DFT results

At the HSE level, Sr2AuGa (space group Amm2) shows a lowest q = 0 optical phonon frequency ν_opt (minus sign if imaginary) of 64.42 cm^-1.